DFT results

| Formula | Case | Theory | Remark | Result |
|---|---|---|---|---|
| Si dangling bond back-bonded to one Ge, one O and one Si near the interface of HfO₂/SiO₂ on Si₀.₇₅Ge₀.₂₅(001) pseudomorphically strained to Si | 0.6 Å into the Si0.75Ge0.25 from interface 1, the upper (001) face of Si0.75Ge0.25 against SiO2, total charge 0, reaction: Si• + HCl → Si-Cl + H | HSE06 | one path at one site in one model; the molecule starts bonded to another atom; the released atom ends up bonded, not free; an end point may not be fully relaxed; not checked against measurements | energy change from the isolated neutral dangling bond and gaseous HCl to the initial state -0.49 eV |
| SiO2 on Si0.75Ge0.25(001) strained to Si | Si dangling bond (backed by two Si and one Ge, a model of the Pb1 centre) near the interface, 1.0 Å into the Si0.75Ge0.25 from interface 1, total charge 0, reaction: Si• + HCl → Si-Cl + H | RPBE | one path at one site in one model; not checked against measurements | energy change from the isolated neutral dangling bond and gaseous HCl to the initial state 0.65 eV; relative energy of the final state (zero: separated neutral dangling bond and HCl gas molecule) 2.13 eV; reaction energy referenced to isolated reactants, with the products fully separated 2.02 eV |
| a Si dangling bond (backed by two C and one N) near the interface of nitrided SiO2 on 4H-SiC(11-20) | 0.6 Å into the 4H-SiC from interface 1, total charge 0, reaction: Si• + HCl → Si-Cl + H | HSE06 | one path at one site in one model; the start is hardly a minimum; the reactants have a lower arrangement; not checked against measurements | energy change from the isolated neutral dangling bond and gaseous HCl to the initial state 1.03 eV |